Calculated properties

- Ti₈Co₇Ir (I4/mmm, #139), 8 GPa: r²SCAN magnetic moment 0.44 μB per atom